Computed values

## interstitial H near the interface of Al2O3 on cation-terminated In0.5Ga0.5As(001), 0.1 Å into the amorphous Al2O3 from interface 1, the upper cation-terminated (001) face of In0.5Ga0.5As against Al2O3, bonded to 1 O at charge +1, bonded to 1 O at charge -1
r²SCAN results
remark: one site in one model; shallow levels aren't counted
charge state stable throughout the band gap of In$_{0.5}$Ga$_{0.5}$As: 1 e